First-principles data

| compound | symmetry | system | functional | strain energy [meV atom⁻¹] | uniaxial normal stress (compression negative) [GPa] |
|---|---|---|---|---|---|
| In3GaN4 | Pm | +1% uniaxial strain along [010] | GFN1-xTB (tight binding) | 0.468 | 0.921 |